First-principles data

When those unreacted O-H bonds that were held in place (5 per cell) around the step O-H* + RuCp2 → O-Ru(C5H5)* + CpH on α-cristobalite SiO2(101) with a single-silanol density of 4.9 nm⁻² (cell area 1.6 nm²) is calculated with finite-field PBEsol (remark: not checked against measurements; each bond is taken as a local mode), the summed infrared intensity of their stretches (before the step, field normal to the surface) is 35 km/mol.